C2H5* on Si/Ti-terminated Ti5Si3(0001) was studied in r2SCAN+rVV10//rev-vdW-DF2 (remark: the same calculation in rev-vdW-DF2 missed its lab check; run without spin, with rev-vdW-DF2's change with spin added; the program warned about an electronic state), where its formation energy ΔEf with respect to gaseous CH4 and H2 equals -0.18 eV.
Within RPBE + harmonic transition-state theory on rescaled r2SCAN geometries and vibrations, S_{i} migration in titanium aluminide (P4/mmm) (in the (001) plane, where transport is slowest) (remark: not checked against measurements; run without spin, though r2SCAN would give the crystal moments; most of the impurity would be trapped at vacancies, so a measured diffusivity would be lower) is found to have a base-10 logarithm of the diffusivity D (m²/s) at 100 °C of -29.9, a base-10 logarithm of the diffusivity D (m²/s) at 400 °C of -19.1, a base-10 logarithm of the diffusivity D (m²/s) at 800 °C of -14.0, an activation energy for diffusion from the Arrhenius slope at 400 °C of 1.81 eV and a base-10 logarithm of the Arrhenius prefactor for diffusion in m²/s at 400 °C of -5.5.
The reaction H2 → H* + H* on clean ruthenium (0001) surface (cell footprint 1.01 nm², gas pressure set to 10 Pa) was studied in transition-state theory on r2SCAN+rVV10 (remark: this method missed its lab check on barriers; assumes that the H is carried off; the adsorbed molecule has a nearly broken bond), where its log10 of the net rate per site in s⁻¹ at 150 °C, for this reaction in the absence of competing ones equals 5.3, its log10 of the net rate per site in s⁻¹ at 250 °C, for this reaction in the absence of competing ones equals 5.2, its log10 of the net rate per site in s⁻¹ at 350 °C, for this reaction in the absence of competing ones equals 5.2 and its log10 of the net rate per site in s⁻¹ at 450 °C, for this reaction in the absence of competing ones equals 5.1.
Within CCSD(T)//ωB97X-D3(BJ), the gas-phase electron–GeHI collision process yielding the GeI⁺ fragment ion, a neutral H atom and 2 free electrons (remark: not checked against measurements) is found to have a 0 K thermochemical threshold energy of 9.93 eV.
Within DFT-r2SCAN, C at the Σ13 (431)[-111] symmetric tilt grain boundary in fcc Cu (on an Cu site in the boundary plane, one solute per 0.98 nm²) (remark: this method missed its lab check) is found to have a ΔE_seg from a bulk Cu interstitial site (negative = attractive) of -0.65 eV.
a pair of neutral Be and P atoms in vacuum (lowest state found, classical two-body scattering using the repulsive portion of V(R), COM collision energy) was studied in scalar-relativistic LDA (remark: not checked against measurements), where its diffusion cross section at 100 eV equals 1.59 Å², its diffusion cross section at 300 eV equals 0.766 Å², its diffusion cross section at 1000 eV equals 0.298 Å² and its diffusion cross section at 3000 eV equals 0.0967 Å².
zinc blende AlN with Ca on 4.17% of the cation sites and O on 4.17% of the anion sites (stress-free, one quasi-random Al46Ca2N46O2 cell) was studied in DFT (LDA) (remark: not checked against measurements), where its relative energy with respect to the wurtzite phase equals 53.0 meV per formula unit.
Within ωB97X-D3(BJ), gaseous IrCp(C2H4)2⁻ (doublet, anion of: (cyclopentadienyl)bis(ethylene)iridium) (remark: the ion is at best metastable) is found to have a lowest Hirshfeld spin population on one ethylene ligand of 0.09 and a highest Hirshfeld spin population on one ethylene ligand of 0.10.
Within transition-state theory on r2SCAN+rVV10, the reaction MoO2Cl2 → MoO2Cl* + Cl* at a full inhibitor layer of aniline (bound by aniline → C6H6N* + H*; 4.5 per nm²) on bare C54 TiSi2(001) surface (cell footprint 1.57 nm², gas pressure set to 10 Pa) (remark: not checked against measurements; from a constrained structure, not a true saddle; the slab has a lower form; the top may be a constrained point on the way into the layer; with estimated vibrations) is found to have an Arrhenius Ea of the reaction from the adsorbed state at 400 °C of 0.73 eV, a log10 of the forward prefactor in s⁻¹ at 400 °C, with the adsorbed state as the initial state of 12.2, a decadic logarithm of the rate coefficient in s⁻¹ for reaction out of the adsorbed state at 400 °C of 6.7 and a log10 of the site-normalized forward reaction rate in s⁻¹ at 400 °C, treating the reaction as irreversible of -3.9.
A Be-on-B substitution in cubic boron arsenide (F-43m) was studied in r2SCAN with HSE06 band edges (remark: this method missed its lab check), where its highest stable charge state equals 0.00 e and its minimum stable charge q_min equals -1 e.
Within optB88-vdW//r2SCAN+rVV10, the reaction [C5H7O2]* + Hf(NMe2)4 → NMe2* + [C5H7O2]Hf(NMe2)3* (Hf(NMe2)4 = tetrakis(dimethylamido)hafnium) at a full inhibitor layer of acetylacetone (enol) (bound by Hacac + OH* → C5H7O2* + H2O; 3.1 per nm²) on non-crystalline Ta2O5 with 4.7 surface OH groups per square nanometer (supercell area of 1.27 nm²) (remark: not checked against measurements; an unconfirmed saddle; one patch of a glass that a learned potential made; the slab has a lower form) is found to have a transition-state energy relative to the separated reactants of 0.62 eV and an activation barrier relative to the adsorbed state of 1.75 eV.
Mo(CO)6 adsorbed on a free monolayer of MoS2 (coverage 0.72 per nm², intact) was studied in RPA+rSE@PBEsol//r2SCAN+rVV10 (remark: not checked against measurements), where its binding energy to the surface (negative if bound) equals -0.37 eV.